Computed values

Compound & Space group & Case & Functional & Remark & Result \\
\hline
gas-phase reaction [BMe2Br]2 → 2 BMe2Br & - & - & CCSD(T)//PBE0-D3(BJ) & not checked against measurements; the dimer is a loose pair & dissociation enthalpy at 298 K 15.1 kJ mol⁻¹ \\
BaGe3Rh & I4mm, tetragonal & r2SCAN-optimized geometry & r2SCAN + Boltzmann transport with a constant relaxation time & this method missed its lab check on Hall coefficients for a constant mean free path; a component's sign depends on the scattering that is assumed & ordinary low-field Hall coefficient RH for B ∥ a at 295 K (negative for electrons) 2.44 ×10⁻¹⁰ m³/C; low-field ordinary Hall coeff. (295 K, B ∥ c, n-type negative) 2.84 ×10⁻¹⁰ m³/C; direction-averaged initial slope dρ_H/dB of the ordinary Hall resistivity at 295 K (negative if electron-like) 2.57 ×10⁻¹⁰ m³/C \\
gaseous Ru(chd)(CO)2⁺ & - & cation of: dicarbonyl(1,3-cyclohexadiene)ruthenium & ωB97M-V//ωB97X-D3(BJ) & - & multiplicity of the most stable spin state 2 \\
a Si vacancy near the interface of SiO2 on Si(110) & - & 1.0 Å into the Si from interface 1, at a site bonded to 1 O + 3 Si & TASK & one site in one model; shallow levels aren't counted; includes a wider rearrangement of the stack & charge state of lowest formation energy with EF at the silicon valence band edge 1 e; equilibrium charge state at EF = EC in Si -1 e \\
polar-oriented Al0.25Ga0.75N with Si3N4 overlayers & - & N atom (bonded to 4 Ga at 1.94 to 1.96 Å; 1.3 Å into the Al0.25Ga0.75N from the interface at the metal face (0001) of Al0.25Ga0.75N) in a stack & HSE06 ΔSCF & atoms' shifts narrowly missed their lab check; one small model of the interface & N 1s CLS vs. mean BE inside Al0.25Ga0.75N 0.14 eV \\
amorphous Si2N2O substrate exposing 1.7 NH2, 3.4 OH and 3.4 NH sites per square nanometer & - & GeCl4 adsorbed, slab cell with a surface area of 1.18 nm² & r2SCAN+rVV10 & includes a surface proton's move; one patch of a glass that a learned potential made; the slab has a lower form & shortest Ge–O distance between the molecule and the surface (Ge in the molecule, O in the surface) 1.76 Å; shortest Cl–H distance between the molecule and the surface (Cl in the molecule, H in the surface) 2.22 Å; percentage elongation of the most stretched Ge-Cl bond of the adsorbate 15 %; net Bader charge on the adsorbed molecule -0.21 e \\
single Cu adatom on the Co_0.75In_0.25 top layer of Co(0001) & - & - & r2SCAN+rVV10 & not checked against measurements; the added element's arrangement is assumed & lowest-barrier direction's hop activation energy 0.531 eV \\
wurtzite AlN & P63mc & vacancy of N next to interstitial H, charge -2, atom: Al with 1 H at 1.63 Å and 3 N at 1.97 to 2.02 Å, 1.6 Å from the defect & r2SCAN ΔSCF & such values missed their lab check, which had only other elements & ΔEB(Al 2p) relative to the perfect crystal -1.47 eV; initial-state contribution to the Al 2p core-level shift relative to the perfect crystal -0.93 eV; core-hole screening component of the aluminum 2p XPS chemical shift vs. the defect-free crystal -0.54 eV \\
Ru9Sb8Zn7 & Fm-3m, cubic & r2SCAN-optimized geometry & LAK & - & average carrier speed at the Fermi level 3.53 ×10⁵ m/s \\
4H-silicon carbide & - & Ag_i, M_tot = 1 μ_B at q = 0, M_tot = 0 μ_B at q = -1, metastable state at q = 0 & r2SCAN & one charge is never the lowest (negative U); this method missed its lab check & (0/-) thermodynamic transition level above the valence band edge 1.72 eV; (0/-) thermodynamic transition level below the conduction band edge 0.88 eV \\
slab model of the orthorhombic Pca21 ZrO2 (101) surface (free-standing, 5 cation layers) & - & c as the polar axis, unpassivated, surface polarity assigned as cleaved & LDA on r2SCAN+rVV10 geometries & not checked against measurements & energy of the uncleaved crystal above the bulk monoclinic phase (space group P21/c) 40.1 meV per cation \\
clean Si0.25Ge0.75(001)-2×1 & - & band of the Si-H stretch of SiH bonded to two Ge and Si (one mode per cell) at the reacting site after the step SiH2Cl2(g) → SiHCl2* + H* (at the two atoms of one dimer (bare Si and bare Si)), A_cell = 2.5 nm² & rev-vdW-DF2 & the product may have lower forms & mean bond length ⟨r⟩ of the stretching bonds 1.507 Å \\
the gas-phase dissociation CoMe(CO)4⁺ → CoMe(CO)3 + CO⁺ & - & - & ωB97M-V//ωB97X-D3(BJ) & not checked against measurements; the double hybrid and the other functionals disagree; a ground state's spin is unsure & E_diss at 0 K 7.94 eV \\
dissociative electron attachment to gas-phase RuF3(NH2) producing RuF3⁻ and NH2 & - & - & CCSD(T)//ωB97X-D3(BJ) & not checked against measurements; a ground state's spin is unsure & thermochemical onset at 0 K -0.62 eV \\
bare Mo(110) & - & reaction [C6H5N]H* + MoO2Cl2 → [C6H5N]MoO2Cl* + HCl at a full inhibitor layer of aniline (bound by aniline → C6H6N* + ½ H2; 2.6 per nm²), 1.54 nm² cell, gas at 10 Pa & transition-state theory on optB88-vdW//r2SCAN+rVV10 & not checked against measurements; with estimated vibrations & log10 of the reverse rate constant in s⁻¹ at 400 °C 6.0; activation energy from the local Arrhenius slope for gaseous product desorption at 400 °C 0.42 eV; log10 k_des (k_des in s⁻¹) for the gaseous product at 400 °C 12.8; log10 of the reaction probability at 400 °C -9.4 \\
2,2,6,6-tetramethyl-3,5-heptanedione (enol) adsorbed on bare β-Mo2N(001) & - & coverage 0.69 per nm², intact & r2SCAN+rVV10 & the surface is metastable, as it has a lower form & net QTAIM charge of the adsorbate -1.28 e; Φ(with adsorbate) − Φ(without adsorbate) -0.42 eV \\
HfO2(-111) (monoclinic, clean surface) & - & band of the rock of CH3 bonded to Si (mixed with the antisymmetric Si-C stretch of CH3 bonded to Si; the 3rd highest in wavenumber of 3 such; 3 modes per cell) at the reacting site after the step SiMe3(NMe2) → SiMe3* + NMe2*, A_cell = 1.3 nm² & rev-vdW-DF2 & such values missed their lab check in r2SCAN+rVV10; the product may have lower forms & intensity-weighted band center in the harmonic approximation 662 cm⁻¹ \\
zinc-blende GaAs & F-43m & Li on Ga's site, charge -2 & r2SCAN & - & diagonal element of the isotropic on-site force-constant matrix of Li 4.8 eV/Å² \\
Al7GaN8 & Cm, monoclinic & Cr_i, alloy with an ordered atomic arrangement & r2SCAN with HSE06 band edges & a lower state may be missing; less sure for a partly filled d or f shell; the host's gap may be too narrow & (+/0) thermodynamic transition level above the valence band edge 4.14 eV; (+/0) thermodynamic transition level below the conduction band edge 1.09 eV \\
aqueous speciation reaction [RuOF3(OH)(H2O)] + HF = [RuOF4(H2O)] + H2O & - & - & LC-ωPBE-D3(BJ)/SMD//B3LYP-D4 with no outer waters & not checked against measurements, and ωB97M-V/SMD's mean absolute error on binding constants is 8.1 log units & base-10 logarithm of the equilibrium constant at 25 °C -3.9 \\
single Cs atom on freestanding monolayer 1H-MoS2 with one Mo and three adjacent S atoms removed from the upper face & - & - & r2SCAN+rVV10 & not checked against measurements & penetration barrier from above, relative to the landing site 5.28 eV; penetration barrier from below, relative to the landing site 5.30 eV \\
gas-phase oxidative addition Mo(CH2CHCH2)Cp(CO) + SiH2Cl2 → MoH(CH2CHCH2)(SiHCl2)Cp(CO) & - & - & ωB97X-D3(BJ) & - & entropy of the singlet transition state for step 2 of 2 relative to the separated reactants at 298 K and 1 bar -177.1 J/(mol K); ZPE correction to the TS enthalpy relative to the isolated reactants (singlet surface, step 2 of 2) 3.6 kJ mol⁻¹ \\
CN/CoSi(100), Co/Si-terminated surface & - & lateral cell area: 1.17 nm² & r2SCAN+rVV10//rev-vdW-DF2 & not checked against measurements; the surface itself rearranges; at best metastable in rev-vdW-DF2; may be far too high, as forms that rebuild the surface were set aside; the slab's lower magnetic state isn't used & mean formation energy per adsorbate at 11.9 per nm², referenced to CH4(g), NH3(g) and H2(g) 3.30 eV \\
Al2SiO5 glass & - & reaction Si-O + H2O → Si-OH + H-O of one molecule with one Si-O bond, single typical site: bond length 1.6 Å, Si under attack with 4 O neighbors, departing O with 2 Si neighbors and a bond angle of 137° & rev-vdW-DF2 on r2SCAN+rVV10 geometries & the same calculation in r2SCAN+rVV10 missed its lab check on reaction energies; a learned potential made the glass; other bonds change too; the search is unsure in glasses with a metal; the attacked bond doesn't fully break & ΔrE relative to the infinitely separated molecule and glass, negative if exoergic 0.84 eV \\
amorphous InGaZnO4 generated with a cooling rate of 3 K/ps & - & O atom (bonded to 1 In, 1 Ga and 2 Zn; to 1 In, 1 Ga and 1 Zn without the defect; 3.87 Å from the defect) at an O vacancy (charge +2; the missing O was bonded to 2 Ga and 2 Zn; nearest metals Ga at 2.1 Å, Zn at 2.2 Å, Zn at 2.3 Å, Ga at 2.3 Å and In at 3.4 Å) & r2SCAN & such values missed their lab check; a learned potential made the glass; the sign means little, as η is near 1 & C_Q (e²qQ/h) of ¹⁷O 3.00 MHz; asymmetry parameter of the nuclear quadrupole interaction 0.99 \\
bare, unpassivated (0001) surface of the α polymorph of Al2O3 & - & F atom (bonded to C; F-C 1.33 Å; one of 3 alike) of intact adsorbed hexafluorobutadiene, adsorbate coverage of 0.73 per nm² & PBEsol ΔSCF on r2SCAN+rVV10 geometries & not checked against measurements & F 1s core-level shift relative to F bonded to C in gas-phase C4F6 (heavy-atom neighbor at 1.31 Å) -2.50 eV \\
silicon-I & - & C_i, q = +1, S = 1/2, no scattering by free electrons or holes & HSE06 (partly with r2SCAN force constants) + T-matrix and Boltzmann transport & the same calculation in r2SCAN missed its lab check on dopants that give free carriers; leaves out scattering by the defect's spin or reorientation; from a small supercell, whose images affect the defect strongly & defect density required to reduce the lattice thermal conductivity by 10% at room temperature 4.3e+18 per cm³; defect density required to reduce the lattice thermal conductivity by 50% at room temperature 8e+19 per cm³ \\
scission of the B–O bond in the borosilicate glass model cluster B(OH)2-OSi(OH)3 by aqueous HF2⁻ & - & 1 M etchant, 3 more waters treated explicitly, associative channel, distinct from the lowest-lying path found & ωB97M-V/C-PCM//B3LYP-D4 & this method missed its lab check & Gibbs free energy barrier at 25 °C (largest rise from the reactants or any preceding minimum) 43.4 kJ mol⁻¹ \\
single Sb atom on freestanding pristine monolayer WSe2 in the 1H phase & - & - & HSE06+rVV10 on r2SCAN+rVV10 geometries & the same calculation in r2SCAN+rVV10 missed its lab check & −ΔE_ads at the most stable site, relative to the free atom 0.31 eV; energy at the top of the pass-through barrier, relative to the atom far from the sheet 4.85 eV \\
the reaction Ti(Cp)* → Ti(cyclo[CCHCHCHCH])* + H* on N/Ti-terminated TiN(100) & - & - & rev-vdW-DF2 & this method puts whole depositions too far uphill & energy of reaction with all species adsorbed separately 0.96 eV \\
precomplex for the vapor-phase addition of HfCl4 to cyclic OSiH2OSiH2 forming Hf(OSiH2OSiH2Cl)Cl3 & - & singlet; second reactant: a molecular model of a siloxane ring of two Si; surface modeled: silica & r2SCAN-D4//ωB97X-D3(BJ) & not checked against measurements & enthalpy at 298 K with respect to the infinitely separated reactants -81.1 kJ mol⁻¹ \\
gas-phase dissociative electron attachment e⁻ + InMe2(OiPr) → InMe(OiPr) + CH3⁻ & - & - & PBE0-D3(BJ)//ωB97X-D3(BJ) & not checked against measurements & thermochemical onset at 0 K 2.59 eV \\